DFT results

Within HSE12s, Ir₃Ta (0001) (space group R3̄m) (17.8 Å thick film) is found to have a density of states within about 0.2 eV of the Fermi level of 0.433 states/eV per atom.

Ir2MnTe6 (space group C2/m) was studied in PBEsol, where its density of states within about 0.2 eV of the Fermi level equals 0.455 states/eV per atom, its spin polarisation near the Fermi level equals -35.36 %, its shear modulus (Hill average) equals 48.83 GPa, its Young's modulus (Hill average) equals 119.7 GPa, its largest spin moment on one atom equals 2.058 μB and its Poisson's ratio (Hill average) equals 0.226.

The (100) surface of LaRhAsO (space group P4/nmm) (6.1 Å film) was studied in LDA, where its density of states within about 0.2 eV of the Fermi level equals 0.496 states/eV per atom.

Within r2SCAN+SOC, AlCuW (0001) (space group P3₁12) (10.6 Å thick film) is found to have a density of states within about 0.2 eV of the Fermi level of 0.638 states/eV per atom.

Within HISS, Ni₂Pt₂CoSi₄ (space group P3m1) is found to have a density of states within about 0.2 eV of the Fermi level of 0.293 states/eV per atom.

Within GAM, Au₂U (101̄0) (space group P6/mmm) (8.3 Å thick film) (remark: not the ground state) is found to have a density of states within about 0.2 eV of the Fermi level of 1.631 states/eV per atom, a spin polarisation near the Fermi level of 75.46 % and a largest spin moment on one atom of 3.265 μB.

Within HSE06, SnPd₇Ge₂ (space group I4/mmm) is found to have a density of states within about 0.2 eV of the Fermi level of 0.291 states/eV per atom.

Mg₃Ge₂ (100) (space group P4₃2₁2) (8.0 Å thick film) was studied in LDA, where its density of states within about 0.2 eV of the Fermi level equals 0.245 states/eV per atom.

Al₅Ni₂CoRu₂ (110) (space group P4mm) (4.2 Å thick film) was studied in r2SCAN+rVV10, where its density of states within about 0.2 eV of the Fermi level equals 0.797 states/eV per atom.

Pt₄Rh₄W (001) (space group I4/mmm) (7.8 Å thick film) was studied in LDA, where its density of states within about 0.2 eV of the Fermi level equals 1.147 states/eV per atom.

Within LDA, GaAlNAs (space group P2221) is found to have a density of states within about 0.2 eV of the Fermi level of 0.172 states/eV per atom.

Within LDA, Al₃Pt₂Sr₂ (001) (space group C2/m) (6.5 Å thick film) (remark: doubtful) is found to have a density of states within about 0.2 eV of the Fermi level of 0.844 states/eV per atom.